{"formula": "AuAl2", "sg": "Fm-3m", "case": "Mo migration by the vacancy mechanism, on Al's site, paired with a vacancy of Al", "xc": "optB86b-vdW on r²SCAN geometries", "transition-state molybdenum magnetic moment [μ_B]": 1.65}
{"formula": "AlTa2C", "sg": "P63/mmc, No. 194", "case": "interstitial molybdenum", "xc": "r²SCAN", "atomic magnetic moment of molybdenum [μ_B]": 0, "trace of the relaxation volume tensor [Å^3]": 14.9, "shortest Mo-Al interatomic distance [Å]": 2.36, "shortest Mo-Ta interatomic distance [Å]": 2.66}